- orthorhombic Al$_{6}$CoRh$_{2}$Ru$_{3}$ (space group Cmmm): r²SCAN formation energy -0.85 eV per atom
- monoclinic AuPd$_{8}$Zn$_{2}$ (space group C2/m): r²SCAN formation energy -0.29 eV per atom